We ran DFT-r2SCAN on SiN (Cmc21, #36) and found that its mean atomic volume is 13 A^3/atom.
When Th2SbTe (R-3m) is calculated with DFT-r2SCAN, the mean atomic volume is 32 A^3/atom.
When SnIr2Zr2 (Immm, #71) is calculated with DFT-r2SCAN, the mean atomic volume is 19 A^3/atom.
We ran r2SCAN+U+rVV10 on MoFeO4Br (Imm2, #44) and found that its mean atomic volume is 18 A^3/atom.
When Zn4Ni6Mn3Sb7 (R3, #146) is calculated with DFT-r2SCAN, the mean atomic volume is 18 A^3/atom.
We ran rev-vdW-DF2 on PtGeI6 (R-3, #148) and found that its mean atomic volume is 38 A^3/atom.
When PaCBr (P4/nmm, #129) is calculated with r2SCAN+rVV10, the mean atomic volume is 21 A^3/atom.
When YPaO4 (P4/mmm) is calculated with DFT-r2SCAN, the mean atomic volume is 13 A^3/atom.